Simulation summary

With r²SCAN+rVV10, we obtain for the band of the O-H stretch of hydrogen-bonded OH bonded to Si (the lower in wavenumber of 2 such; one mode per cell) at the reacting site after the step Sn-O-H* + HfCl4 → Sn-O-HfCl3* + HCl (earlier: SnCl4 binds at O-H and loses Cl as HCl, then H2O replaces the grafted group's Cl with OH, releasing HCl (three times)) on low-cristobalite SiO2(101) (single-silanol coverage: 4.9 nm⁻²) (cell area 1.6 nm²) (remark: such values missed their lab check in r2SCAN+rVV10; the product may have lower forms) a harmonic frequency of 3586 1/cm and a harmonic wavenumber with deuterium substituted for hydrogen of 2615 1/cm.